A C atom (in C5H7O2, which has no bond to the surface; bonded to O and 2 C; one of 2 alike) of reacted acetylacetone (enol) (split into C5H7O2 (with no bond to the surface) and H (on N)) on β-Si₃N₄(0001) surface with 6.0 NH₂ and 6.0 NH groups per nm² (surface coverage 0.67 nm⁻²) was studied in HSE06 ΔSCF on r2SCAN+rVV10 geometries (remark: not checked against measurements; other products may be lower), where its C 1s XPS binding-energy shift w.r.t. C bonded to O and 2 C in gas-phase 2,4-pentanedione (Hacac), bond lengths C-O 1.25 Å and C-C 1.43 to 1.50 Å equals -2.43 eV.

Within DD-PBE0 on HSE06 geometries, the B-N pair (B_N–N_B) in hexagonal BN (S = 1/2 center of roughly Cs symmetry in charge state +1, lattice constants from experiment) is found to have a net spin magnetization summed over all B sites of 0.05 electrons and a net spin magnetization summed over all N sites of 0.95 electrons.

the reaction Ir(cod)(Cp)* → Ir(cyclo[CCH2CH2CHCHCH2CH2CH])(Cp)* + H* on Ir(211) precovered with 1.6 (Cp) per nm² (1.82 nm² cell, cod: 1,5-cyclooctadiene) was studied in harmonic transition-state theory on r2SCAN+rVV10//rev-vdW-DF2 (remark: the same calculation in rev-vdW-DF2 missed its lab check on clean surfaces' barriers; the barrier may be far too high, as the path may not begin at the reactant's lowest pose; any barrier to entering the layer is left out; may be too fast, as any rise to the separated fragments isn't counted), where its log10 γ (reaction probability per gas-phase collision with the surface, no blocking by the layer, 300 °C) equals 0.0.

the gas-phase dissociation Mo(CO)5(NMe3) → Mo(CO)4(NMe3) + CO was studied in PBE0-D3(BJ)//ωB97X-D3(BJ) (remark: not checked against measurements), where its bond dissociation energy at 0 K equals 1.57 eV.